DFT results

first transition state in the aqueous cleavage of the Hf-O bond of Hf(OH)3-OHf(OH)3 (a cluster model of HfO2) by oxalic acid, 3 further explicit waters, etchant at 1 mol/L, a path on which the metal first binds the new group; at this point: Hf-O forms
functional: ωB97M-V/SMD//B3LYP-D4
Wiberg bond index of the Hf–O bond to the leaving group: 0.53
WBI(Hf–O, forming): 0.05

second TS in the aqueous Hf-O bond-breaking reaction between HCl and the HfF3-OHf(OH)3 cluster model of HfO2, 3 further explicit waters, etchant at 1 mol/L, its parts already together, a path on which the metal first binds the new group; at this point: Hf-O breaks
functional: ωB97M-V/SMD//B3LYP-D4
Wiberg bond index of the Hf–O bond to the leaving group: 0.06
IAO net charge q(Hf) of the central atom: 1.82 e
IAO charge on the leaving O: -0.84 e